DFT results

aqueous oxidation of the Si-Si bond of SiH3-SiH3 (a cluster model of silicon) by H2O2 with F⁻, nonconcerted oxidation, 3 additional explicit H₂O, 1 M preformed etchant complex by ωB97M-V/C-PCM//B3LYP-D4 (remark: this method missed its lab check) -> Gibbs energy barrier at 25 °C (largest rise from the reactants or any minimum reached first) 96.8 kJ/mol, log10 of the Eyring rate per bond in s⁻¹ (25 °C, 1 mol/L of preassociated etchant) -4.2
SiGe (F-43m) with C replacing 0.926% of the Ge atoms (2.2×10²⁰ cm⁻³), ordered alloy phase, neutral dopant superlattice, r2SCAN cell parameters of the undoped host, -43m symmetry at the dopant by r2SCAN (remark: not checked against measurements) -> mean nearest-neighbor distance of C 2.022 Å, displacement of C from the lattice site 0.00 Å, mean nearest-neighbor distance of the replaced atom in the undoped host 2.402 Å